We ran r2SCAN on Fe₂MoNi (P4/mmm) and found that its plasma energy ħω_p is 4.69 eV, its root mean square (RMS) electron velocity on the Fermi surface is 4.10 ×10⁵ m/s, its product of resistivity and mean free path is 10.3 ×10⁻¹⁶ Ω m², its plasma frequency along the direction where it is lowest is 4.63 eV, its Drude plasma energy (maximum over directions) is 4.73 eV and its best-axis ρλ is 9.99 ×10⁻¹⁶ Ω m².